orthorhombic CsCu$_2$I$_3$ in Cmcm | HSE06 | high-frequency dielectric constant 4.00 | optical index n 2.00 | refractive index anisotropy (Δn) 0.066 | sub-bandgap reflectance 0.111 | electronic contribution to the polarizability 24.3 Å³ per formula unit